* HfVGa in Imma, No. 74, Ti-for-vanadium substitution, substituted fraction x = 1/12: r2SCAN-L (remark: doubtful: it includes the strain energy of another functional's geometry) substitution energy 0.03 eV
* Ba2Ti3Se8 in C2/m, No. 12: PBEsol calculated smallest direct gap 0.233 eV
* NaCdAs (110) in F-43m, No. 216, slab thickness = 13.8 Å: HISS ionization energy 4.07 eV
* Sc5BiSe4 (010) in Immm, No. 71, slab thickness = 8.3 Å: r2SCAN+SOC work function 3.05 eV
* ZrTiCu, (110)-oriented film, thickness of about 9 Å, with substitution of the outermost Cu by Au: HSE06 calculated band gap 0.00 eV
* Au6AgSn in P-6m2, No. 187: r2SCAN+SOC density of states within about 0.4 eV of the Fermi level 0.278 states/eV per atom
* Sr2Au3Ga4Bi in C222, No. 21, Pd-for-Au substitution (5-fold site), substituted fraction x = 1/9: r2SCAN+SOC density of states within about 0.4 eV of the Fermi level 0.372 states/eV per atom
* Ga4NAs2Sb in I-42m, No. 121, Ge-for-N substitution, substituted fraction x = 1/4: SevenNet-l3i5 (machine-learned potential) substitution energy -0.60 eV
* CaPtPdAl2 in P4/nmm, No. 129, neutral vacancy on the Ca sublattice, 40 atoms/cell: optB86b-vdW density of states within about 0.4 eV of the Fermi level 0.476 states/eV per atom
* In4Ga3P2As5 in Cm, No. 8, Ge-for-P substitution (site 2 of 2), substituted fraction x = 1/6: r2SCAN lattice constant a 7.185 Å, lattice constant b 4.147 Å, lattice constant c 23.96 Å, mean distance from the doped site to its 4 nearest neighbours 2.528 Å, change in volume per atom 0.456 %
* FeCo2 in C2/m, No. 12: HISS calculated band gap 0.00 eV
* Mg4ZnSe5 in R3m, No. 160: HSE06 calculated smallest direct gap 3.011 eV
* HfNbMn2 (110) in P4/mmm, No. 123, slab thickness = 6.5 Å: PBEsol mean distance to the nearest neighbour 2.585 Å, distance between the film's outermost nuclei 4.595 Å, shortest distance between two atoms 2.493 Å
* In2Ga2STe5 (010) in Cm, No. 8, slab thickness = 4.2 Å: HISS calculated smallest direct gap 2.322 eV
* Pb8S3Se3Te2 in Pm, neutral Pb vacancy (site 3 of 8), 32-atom cell: r2SCAN (remark: doubtful: the cells may differ in a second way, such as a distortion that only some of them made, so their differences needn't come from the stated change) mean outward shift of the defect site's first shell of neighbours 0.056 Å, largest shift of a host atom 0.243 Å
* LaAuGa2 in C2/m, No. 12: PBEsol density of states within about 0.4 eV of the Fermi level 0.468 states/eV per atom
* MgY4Te5 in I4/m, No. 87, neutral Y self-interstitial, 30 atoms/cell: r2SCAN largest shift of a host atom 2.572 Å
* Mg5Pd (101) in P4/mmm, No. 123, slab thickness = 12.4 Å: HSE06 work function 3.57 eV
* Ba2MgGa7 in P-4m2, No. 115: MACE-MPA-0 (machine-learned potential) elastic constant C44 36.10 GPa, Poisson's ratio (Hill average) 0.235
* TiV2WN2 (100) in Imm2, No. 44, slab thickness = 7.9 Å: PBEsol work function 3.82 eV
* Pb5CdSe3Te3 in P1, neutral Pb vacancy (next to 5 Se and 1 Te), 24-atom cell, from the pure elements: optB86b-vdW (remark: doubtful: it includes the strain energy of another functional's geometry) defect formation energy 2.05 eV
* Sc2HfZn6 (10-10) in P6/mmm, No. 191, slab thickness = 12.9 Å: HISS work function 4.26 eV
* Ru4CoIr7 in C2, No. 5: HSE06 density of states within about 0.4 eV of the Fermi level 0.709 states/eV per atom
* Sc3ZrO6 in P21/m, neutral Sc vacancy (site 1 of 3), 40-atom cell: LDA density of states within about 0.4 eV of the Fermi level 0.058 states/eV per atom
* CaCu5-type LaNi5 in P6/mmm: PBEsol (remark: doubtful: the average over energy may be far from the value at the Fermi level itself, and can even change the other way) density of states within about 0.4 eV of the Fermi level 1.221 states/eV per atom
* Ta2VFe3 (10-10) in P63/mmc, No. 194, slab thickness = 8.4 Å: PBEsol net moment 0.51 μB/atom
* CuVO3 in Im-3, No. 204: PBEsol (remark: doubtful: the average over energy may be far from the value at the Fermi level itself, and can even change the other way) density of states within about 0.4 eV of the Fermi level 0.542 states/eV per atom
* CaCuSb in P63/mmc, No. 194, Sr-for-Ca substitution, substituted fraction x = 1/8: HSE06 substitution energy -0.07 eV
* Co4Ni3Ag in P-4m2, No. 115: r2SCAN lattice constant a 3.620 Å, lattice constant c 7.001 Å
* Pd4GaAl3 in R3, No. 146, neutral Pd-on-Ga antisite defect, relative to the pure elements, supercell of 32 atoms: vdW-DF3-opt2 (remark: doubtful: it includes the strain energy of another functional's geometry) defect formation energy 1.18 eV
* AgInSeTe in Cc, No. 9: PET-MAD-S 1.6 (machine-learned potential) volume 30.9 Å³/atom
* ScZnIn2, (001)-oriented film, t_film ≈ 7 Å, surface ∥ parent {0001}_hex: TM work function 3.96 eV